DFT results

| formula | symmetry | functional | effective mass of electrons [mₑ] |
|---|---|---|---|
| C₁₃H₁₄FNO₂S₂Si | P1̄ | r2SCAN+rVV10 | 46.00 |
| C₁₄H₁₃NOS | P2₁ | r2SCAN+rVV10 | 9.10 |
| KLaTeSe | R3m | r2SCAN+rVV10 | 0.63 |
| Li₄RuIrO₆ | C2 | r²SCAN | 3.90 |
| CaFeSn₂O₆ | P4₂/nmc | r2SCAN+U | 0.31 |
| Na₃Tl₃VCl₈ | R3̄m | r2SCAN+U+rVV10 | 0.64 |
| zirconium phosphite | P3̄ | r2SCAN+rVV10 | 1.30 |
| TlEuI₃ | Cmcm | r2SCAN+rVV10 | 0.52 |
| TbPSe₄ | P1̄ | r2SCAN+rVV10 | 0.77 |
| Ca₂InMoO₆ | P2₁/c | r2SCAN+U | 7.10 |
| Ca₂CdO₃ | Immm | r²SCAN | 0.37 |
| RbCu₃O₂ | P3̄m1 | r²SCAN | 1.30 |